Simulation summary

DFT-PBEsol gives an atomically thin sheet of Ta6Mo6S11NSe12 (remark: doubtful) a work function of 5.83 eV.
DFT-r2SCAN predicts that the (100) surface of La3Pd2Si2N3 (I4/mmm) (5.8 Å film) has a work function of 2.71 eV.
vdW-DF-cx predicts that the (10-10) surface of CaLa2Ag6 intermetallic (P6/mmm, no. 191) (21.4 Å thin film) has a work function of 3.13 eV.
DFT-PBEsol predicts that TiW4 intermetallic (I4/m, no. 87) has a bulk modulus of 272 GPa.